PbFe₄O₇ [P2₁/m] by hybrid DFT (HSE06) => computed least direct gap 3.28 eV, density 5.76 g/cm³, energy above competing phases 30 meV/atom; vs measured: PbFe4O7 (plumboferrite, P312): density 6.55 g/cm³ (calculated from X-ray cell)
BiSnSbO₆ [P312] by hybrid DFT (HSE06) => computed least direct gap 3.88 eV